We ran DD-PBE0 on HSE06 geometries on a Fe-on-Ga substitution (Fe$_\text{Ga}$) in β-Ga$_{2}$O$_{3}$ [C2/m] (charge -1, spin 2, on the Ga site with 6 O at a mean 2.00 Å, about Cs symmetry, nucleus: Ga with 4 O at 1.80 to 1.88 Å, 3.28 Å from the atom with the most spin, mean of 2 alike) and found that its quadrupole coupling eQVzz/h of ⁶⁹Ga is -21.9 MHz and its net spin on the atom (in its Voronoi cell) is 0.002 electrons.

We ran DD-PBE0 on HSE06 geometries on interstitial Ag (Ag$_\text{i}$) in GaN (charge +2, spin 1/2, about Cs symmetry, nucleus: Ga with 4 N at 1.94 to 1.96 Å, 2.68 Å from the atom with the most spin) and found that its quadrupole coupling eQVzz/h of ⁶⁹Ga is -3.07 MHz and its net spin on the atom (in its Voronoi cell) is -0.003 electrons.